First-principles data

Q: What does r2SCAN give for a (0001) surface slab of EuHg₃ (approximately 8 Å thick, with Y on the outermost Eu sites)?
A: The computed band gap is 0.00 eV.